Calculated properties

compound; space group; system; theory; net magnetization [μ_B/atom]
Pt2Ni; I4/mmm; (001) surface, 11.0 Å film; PBEsol; 0.52
Ti4CrAlC2; P-6m2; -; PBEsol; 0.26
CuCo₂Ru; I4̄m2; (1 0 0) face, 3.5 Å thick layer; rMS-RPBEl; 1.35
AlNiPt₂Co₂; C2/m; (0 1 0) face, 7.4 Å thick layer; HSE06; 0.85
Mn2Fe5Co; P-6m2; (11-20) surface, 6.1 Å film; r²SCAN; 3.05
Hf₂Si; -; (101̄0)-oriented film, about 12 Å thick, with titanium in place of the outermost hafnium; HSE12s; 0.23
MnFeAl2; -; (110) film, about 8 Å thick, with Co for the outermost Fe; PBEsol; 0.83
AlCo₂Fe₂; R3̄m; -; LDA; 1.41
PtCo₂Rh; I4̄m2; (1 0 0) face, 5.5 Å thick layer; PBEsol; 1.19
V₂NiCuO₇; Cc; -; r2SCAN+rVV10; 0.27
YNiO3; Pnma; -; HSE06; 0.20
Cu₆Pt₅Ni₃Co₂; P1; -; r²SCAN; 0.43